According to PET-OMat-S (machine-learned potential), 2H-CuO2Sc [P6_3/mmc] (ε_biax = -0.8% in the (0001) plane) has a strain energy of 1.143 meV per atom and an avg. in-plane stress (+ = tension) of -1.795 GPa. According to DFT (PBE), HfO8TiV2 [Cmm2] (+1.2% strain applied along the [100] axis) has a net magnetization of 0.2 μ_B/atom. According to r2SCAN meta-GGA, Ca2TiPbO6 [Amm2] has a formation enthalpy of -2.6 eV/atom. According to LAK, AlCu2InO4 [P2/m] has an average electron effective mass of 0.56 mₑ. When Ge (phase not stated) is measured, the bulk modulus is 75.4 GPa (273 K, cubic, from single-crystal elastic constants). At the DFT (PBE) level, BC8 Ge shows a bulk modulus K of 58 GPa. According to DFT (PBEsol), Ba2EuSi6 [P-3m1] has a net magnetization of 0.8 μ_B/atom. According to DFT (PBE), Al9Co2Sm2Tm [Immm] has an a of 4.307 Å, a cell parameter along the b axis of 9.697 Å and a lattice parameter c of 12.21 Å. Experiment gives CHf (rock salt, Fm-3m) a density of 12.67 g/cm³ (theoretical density). According to DFT (PBE), CHf [P6_3mc] has a volumetric mass density of 10.06 g/cc, an average nearest-neighbor distance of 2.160 Å, an a of 3.664 Å, a lattice parameter c of 10.82 Å and a mean distance d_avg of the 4 nearest atoms from the Hf site of 2.179 Å.